According to r2SCAN+rVV10, the (0 1 0) surface plane of C$_{14}$H$_{16}$N$_2$O$_8$Zn (P-1) (terminated by half a plane of H, with O beneath, from the bulk band edges) has an ionization energy of 5.57 eV. According to r2SCAN+rVV10 with HSE06 band edges, Sb vacancy in InGa2Sb3 (Cc) (site 4a at 0.37 0.41 0.11, in the growth that favours it most) (remark: further charges may be stable) has a formation energy with Fermi level in mid gap of 2.12 eV. According to r2SCAN+rVV10, the neutral point defect V$_{Te}$ in smirnite (Bi$_2$O$_5$Te) (tellurium-rich environment) has a formation energy of 5.25 eV. At the r2SCAN with HSE06 band edges level, the point defect V$_{O}$ in InNbO$_4$ (P2/c) (Wyckoff position 4g (0.24, 0.12, 0.6)) (remark: further charges may be stable) shows a zero phonon line (hole capture at charge 0) of 3.16 eV, a relaxation energy (hole capture at charge 0) of 1.09 eV, a mean phonon energy (hole capture at charge 0) of 47 meV, a lower bound on the Huang Rhys factor (hole capture at charge 0) of 22.9, a classical barrier to nonradiative capture (hole capture at charge 0) of 0.99 eV and an emission peak if radiative (hole capture at charge 0) of 2.08 eV. At the r2SCAN+rVV10 level, a self-trapped hole in HfS$_3$Sn (Pnma) (remark: no self-trapped carrier was found) shows a trapping energy of 0.00 eV. According to DFT (r2SCAN), a neutral Pt vacancy in Pt5Se4 (P21/c) (site 4e at 0.22 0.16 0.67, Pt-rich) has a formation energy of 1.67 eV. At the r2SCAN with HSE06 band edges level, Pm on Ag's site in BaAgSF (P4/nmm) shows a unpaired electrons outside 4f shells (charge +2) of 0.00, a unpaired electrons outside 4f shells (charge +1) of 1 and a unpaired electrons outside 4f shells (charge 0) of 0.00. According to hybrid DFT (HSE06), In$_2$S$_5$Sn$_2$ (C2/m) has a calculated layer band gap of 1.30 eV. At the r2SCAN with HSE06 band edges level, interstitial H in Cu3GaAl2Se6 (C2) (in the growth that favours it most) shows a formation energy with Fermi level at valence band top (charge +1) of 1.09 eV and a formation energy with Fermi level at valence band top (charge -1) of 3.06 eV. At the DFT (r2SCAN) level, N$_{B}$–C$_{B}$ in h-BN (P6$_3$/mmc) (remark: some electrons of C_B–N_B(-2) may be the host's own) shows a transition level above valence band (-1/-2) of 4.41 eV. At the hybrid DFT (HSE06) level, the (110) surface of AgCoPtO4 (Imma) (ending in half a plane of Ag over O, from the bulk band edges) shows an ionization energy of 6.03 eV. According to DFT (r2SCAN), the (0001) surface plane of LaPt$_2$ScSi$_2$ (P-3m1) (terminated by half a plane of La, with PtSi beneath) has a tensile surface stress averaged over directions of 0.8 N/m.